Calculated properties

[r2SCAN] diffusion of the pair of substitutional S and a vacancy on Si sites along the (101) twin boundary in MnP-type NiSi (remark: not checked against measurements): segregation energy relative to the same defect in bulk NiSi (negative = favourable) = -0.19 eV